DFT results

Crystal	Method	Energy from the start [eV]
Si: the Si(001) surface with 4 O and 1 H added, structure 8cf40d	PBEsol	-0.11
HfO2: monoclinic HfO2 with 1 O and 1 H added, in charge state +1, structure 958f29	PBEsol	0.28
SiC: 4H-SiC with 2 N and 1 H added, and 3 C removed, in charge state +1, structure f5fa42	PBEsol	-2.07
SiO2: α-quartz with 2 B and 3 O added, in charge state −2, structure 8ac648	PBEsol	-1.13